Q: What does DFT-PBEsol give for a Sc dopant on a Ta site in ordered Ta0.5Nb0.5C in R-3m (on 1 of 8 sublattice sites)?
A: The DOS near EF (about ±0.4 eV) is 0.327 states/eV per atom.